DFT results

When Ga on Zr's site next to a vacancy of O in monoclinic ZrO2 (space group P21/c) (charge -2, spin 1/2, on the O site with 3 Zr at a mean 2.09 Å, about C1 symmetry, nucleus: Zr with 6 O at 2.11 to 2.26 Å, with the most spin) is calculated with DD-PBE0 on HSE06 geometries (remark: not checked against measurements), the quadrupole coupling eQVzz/h of ⁹¹Zr is -48.9 MHz.